DFT results

| formula | functional | remark | result |
|---|---|---|---|
| GeAsTeSe glass (atomic ratio Ge:As:Te:Se = 43:20:19:18) | r²SCAN+rVV10 | a learned potential made the glass | density 5.053 g/cm³; Young's modulus 32.0 GPa; mean coordination 3.07; mean bond length 2.534 Å; formation energy 0.0171 eV/atom |
| Si–Ta–O–N glass (22.9 at.% Si, 10.3 at.% Ta, 57.5 at.% O and 9.4 at.% N) | a learned potential | - | density 3.915 g/cm³; number density 66.34 atoms/nm³; mean coordination of the cations 4.321 |
| La–Ti–Nb–O glass (17.2 at.% La, 11.2 at.% Ti, 6.7 at.% Nb and 64.9 at.% O) | r²SCAN+rVV10 | a learned potential made the glass | density 5.441 g/cm³; Young's modulus 91.6 GPa; mean coordination of the cations 6.51; mean bond length 2.270 Å; formation energy -3.50 eV/atom |
| La–Zr–O–N glass (27.4 at.% La, 12.9 at.% Zr, 45.4 at.% O and 14.3 at.% N) | r²SCAN+rVV10 | a learned potential made the glass | density 6.033 g/cm³; Young's modulus 86.9 GPa; mean coordination of the cations 6.10; mean bond length 2.377 Å; formation energy -3.15 eV/atom |
| Hf–La–O glass (22.7 at.% Hf, 12.8 at.% La and 64.5 at.% O) | r²SCAN+rVV10 | a learned potential made the glass | density 8.170 g/cm³; Young's modulus 118 GPa; mean coordination of the cations 6.58; mean bond length 2.257 Å; formation energy -3.77 eV/atom |
| La–Si–O glass (30.8 at.% La, 7.7 at.% Si and 61.5 at.% O) | r²SCAN+rVV10 | a learned potential made the glass | density 5.773 g/cm³; Young's modulus 77.6 GPa; mean coordination of the cations 6.24; mean bond length 2.370 Å; formation energy -3.60 eV/atom |
| Ta–Ga–Al–O glass (23.1 at.% Ta, 5.8 at.% Ga, 1.8 at.% Al and 69.2 at.% O) | r²SCAN+rVV10 | a learned potential made the glass | density 6.849 g/cm³; Young's modulus 84.4 GPa; mean coordination of the cations 5.30; mean bond length 1.938 Å; formation energy -2.86 eV/atom |
| Al–Hf–La–O glass (13.8 at.% Al, 13.1 at.% Hf, 10.5 at.% La and 62.6 at.% O) | r²SCAN+rVV10 | a learned potential made the glass | density 6.444 g/cm³; Young's modulus 112 GPa; mean coordination of the cations 5.80; mean bond length 2.164 Å; formation energy -3.57 eV/atom |
| La–Al–O glass (30 at.% La, 10 at.% Al and 60 at.% O) | r²SCAN+rVV10 | a learned potential made the glass | density 5.690 g/cm³; Young's modulus 81.2 GPa; mean coordination of the cations 5.95; mean bond length 2.349 Å; formation energy -3.59 eV/atom |
| In–Mg–Ga–W–O glass (22.4 at.% In, 8.4 at.% Mg, 6.4 at.% Ga, 2.8 at.% W and 60 at.% O) | r²SCAN+rVV10 | a learned potential made the glass | density 6.131 g/cm³; Young's modulus 104 GPa; mean coordination of the cations 5.30; mean bond length 2.076 Å; formation energy -2.05 eV/atom |
| GeTe9 glass | r²SCAN+rVV10 | a learned potential made the glass | density 5.575 g/cm³; Young's modulus 18.3 GPa; formation energy 0.107 eV/atom |
| Al–La–B–O–N glass (29 at.% Al, 9.4 at.% La, 6.3 at.% B, 32.1 at.% O and 23.2 at.% N) | r²SCAN+rVV10 | a learned potential made the glass | density 3.918 g/cm³; Young's modulus 123 GPa; mean coordination of the cations 4.52; mean bond length 2.026 Å; formation energy -2.42 eV/atom |
| GeTeSe glass (atomic ratio Ge:Te:Se = 37:56.7:6.3) | a learned potential | - | density 5.238 g/cm³; number density 30.27 atoms/nm³; mean coordination 2.859 |
| Al–Hf–O glass (26.4 at.% Al, 11.3 at.% Hf and 62.3 at.% O) | r²SCAN+rVV10 | a learned potential made the glass | density 5.486 g/cm³; Young's modulus 153 GPa; mean coordination of the cations 5.11; mean bond length 1.920 Å; formation energy -3.38 eV/atom |
| amorphous Zn74Sn20Ga6 oxide | r²SCAN+rVV10 | a learned potential made the glass | density 5.835 g/cm³; Young's modulus 99.1 GPa; mean coordination of the cations 4.54; mean bond length 1.999 Å; formation energy -1.63 eV/atom |
| amorphous Fe59B25Co16 | r2SCAN | a learned potential made the glass | density 7.433 g/cm³; mean coordination 12.1; mean bond length 2.430 Å; formation energy -0.00248 eV/atom |
| amorphous Ge24Se56.2S19.8 | a learned potential | - | density 3.509 g/cm³; number density 31.00 atoms/nm³; mean coordination 2.485 |
| amorphous Co60B26Nb14 | r2SCAN | a learned potential made the glass | density 8.228 g/cm³; mean coordination 11.8; mean bond length 2.433 Å; formation energy -0.0699 eV/atom |
| GeTeSe glass (atomic ratio Ge:Te:Se = 41:29:30) | r²SCAN+rVV10 | a learned potential made the glass | density 5.002 g/cm³; Young's modulus 24.5 GPa; mean coordination 2.82; mean bond length 2.555 Å; formation energy -0.0627 eV/atom |
| Hf–Y–O glass (23.3 at.% Hf, 12 at.% Y and 64.7 at.% O) | r²SCAN+rVV10 | a learned potential made the glass | density 8.036 g/cm³; Young's modulus 127 GPa; mean coordination of the cations 6.34; mean bond length 2.175 Å; formation energy -3.78 eV/atom |
| Ti–Zr–O glass (20 at.% Ti, 13.3 at.% Zr and 66.7 at.% O) | r²SCAN+rVV10 | a learned potential made the glass | density 4.639 g/cm³; Young's modulus 132 GPa; mean coordination of the cations 6.16; mean bond length 2.034 Å; formation energy -3.45 eV/atom |
| Si–B–Al–La–O glass (13.8 at.% Si, 8.9 at.% B, 8.2 at.% Al, 6.3 at.% La and 62.8 at.% O) | r²SCAN+rVV10 | a learned potential made the glass | density 3.247 g/cm³; Young's modulus 67.4 GPa; mean coordination of the cations 4.39; mean bond length 1.878 Å; formation energy -3.08 eV/atom |
| Si–Y–Ta–O glass (15.3 at.% Si, 11.6 at.% Y, 7.2 at.% Ta and 65.9 at.% O) | a learned potential | - | density 4.498 g/cm³; number density 71.09 atoms/nm³; mean coordination of the cations 5.226 |
| non-crystalline FeNbCoSi (atomic ratio Fe:Nb:Co:Si = 67:10:6:17) | r2SCAN | a learned potential made the glass | density 7.360 g/cm³; mean coordination 12.5; mean bond length 2.609 Å; formation energy -0.0511 eV/atom |
| Si–Y–O glass (25.2 at.% Si, 9.8 at.% Y and 65 at.% O) | r²SCAN+rVV10 | a learned potential made the glass | density 3.170 g/cm³; Young's modulus 80.5 GPa; mean coordination of the cations 4.68; mean bond length 1.891 Å; formation energy -3.20 eV/atom |
| Ga–In–Hf–Sn–O glass (18 at.% Ga, 11.5 at.% In, 5.4 at.% Hf, 3.4 at.% Sn and 61.8 at.% O) | r²SCAN+rVV10 | a learned potential made the glass | density 6.606 g/cm³; Young's modulus 124 GPa; mean coordination of the cations 5.32; mean bond length 2.033 Å; formation energy -2.18 eV/atom |
| Si–Al–O–N glass (26.3 at.% Si, 12.9 at.% Al, 38.3 at.% O and 22.5 at.% N) | r²SCAN+rVV10 | a learned potential made the glass | density 2.854 g/cm³; Young's modulus 154 GPa; mean coordination of the cations 4.13; mean bond length 1.732 Å; formation energy -2.25 eV/atom |
| GeSbSe glass (atomic ratio Ge:Sb:Se = 37:24:39) | r²SCAN+rVV10 | a learned potential made the glass | density 5.177 g/cm³; Young's modulus 33.4 GPa; mean coordination 3.03; mean bond length 2.576 Å; formation energy -0.0484 eV/atom |
| Si–Ti–O glass (31 at.% Si, 2.3 at.% Ti and 66.7 at.% O) | a learned potential | - | density 2.211 g/cm³; number density 64.99 atoms/nm³; mean coordination of the cations 4.016 |
| In–Zn–Sn–O glass (23.4 at.% In, 11.5 at.% Zn, 6.2 at.% Sn and 58.9 at.% O) | r²SCAN+rVV10 | a learned potential made the glass | density 6.594 g/cm³; Young's modulus 111 GPa; mean coordination of the cations 5.34; mean bond length 2.111 Å; formation energy -1.73 eV/atom |
| SiAsTeSe glass (atomic ratio Si:As:Te:Se = 5:10:45:40) | a learned potential | - | density 4.837 g/cm³; number density 29.75 atoms/nm³; mean coordination 2.294 |
| La–Zr–O glass (21.8 at.% La, 15.2 at.% Zr and 63 at.% O) | r²SCAN+rVV10 | a learned potential made the glass | density 5.931 g/cm³; Young's modulus 102 GPa; mean coordination of the cations 6.53; mean bond length 2.342 Å; formation energy -3.72 eV/atom |